First-principles data

According to PBE, YBaSi₄ (space group #191) (wavelength: 633, thickness: 10) has a C* value in CIELAB colour space of 5, a solar absorption efficiency of a flat surface of 35 %, a daylight transmittance at a film thickness of 10 nm of 30 %, a width of the photon-energy range with indefinite permittivity of 0.01 eV and a reflectance contrast between polarisations at 633 nm of 28 points.

According to r²SCAN+rVV10, Ti6C3O4 (space group C2/m) (wavelength: 633, thickness: 10) has a C* value in CIELAB colour space of 16, a solar absorption efficiency of a flat surface of 50 %, a daylight transmittance at a film thickness of 10 nm of 50 %, a width of the photon-energy range with indefinite permittivity of 0.14 eV and a reflectance contrast between polarisations at 633 nm of 18 points.

At the r²SCAN+rVV10 level, PbAgSr (space group #194) (wavelength: 633, thickness: 10) shows a C* value in CIELAB colour space of 7, a solar absorption efficiency of a flat surface of 45 %, a daylight transmittance at a film thickness of 10 nm of 28 %, a width of the photon-energy range with indefinite permittivity of 0.29 eV and a reflectance contrast between polarisations at 633 nm of 13 points.

At the PBEsol level, Pb₂In₂Sr (space group #139) (wavelength: 300, thickness: 10) shows a C* value in CIELAB colour space of 4, a solar absorption efficiency of a flat surface of 34 %, a daylight transmittance at a film thickness of 10 nm of 16 %, a width of the photon-energy range with indefinite permittivity of 0.00 eV and a reflectance contrast between polarisations at 300 nm of 5 points.